Computed values

With DFT (r2SCAN), we obtain for YNi4In6 in P-6m2 (spin-orbit: if heavy) a logarithmic mean energy of the phonons that couple in r2SCAN, with any correction for spin-orbit coupling of 10.8 meV, a London penetration depth without defects in r2SCAN, with any correction for spin-orbit coupling of 53 nm, a coherence length without defects in r2SCAN, with any correction for spin-orbit coupling of 2525 nm and a product of λ and the phonons' mean square energy of 74.4 meV². With optB86b-vdW, we obtain for Mg5In3 in Fmmm a density of 4.26 g/cm³, an energy above competing phases of 4 meV/atom and a states at Fermi level of 0.38 per eV per atom.